Calculated properties

transition-state theory on HSE06-D3(BJ)//r2SCAN+rVV10 run on amorphous SiO2 with 4.1 OH per nm², reaction O-H* + RuO4 → O-RuO3(OH)* at a full inhibitor layer of trimethoxy(propyl)silane (bound by Si(nPr)(OMe)3 + H* → SiC5H13O2* + CH4O; 2.8 per nm²), 1.45 nm² cell, gas at 10 Pa (remark: not checked against measurements; an unconfirmed saddle; its electronic state is in doubt; one patch of a glass that a learned potential made; the product can fall back, so it assumes a further step that takes 1 s; the slab has a lower form; with estimated vibrations) finished: log10 of net reaction events per site per second at 150 °C, disregarding competing reactions = -33.9, log10 of net reaction events per site per second at 250 °C, disregarding competing reactions = -29.8, log10 of net reaction events per site per second at 350 °C, disregarding competing reactions = -26.9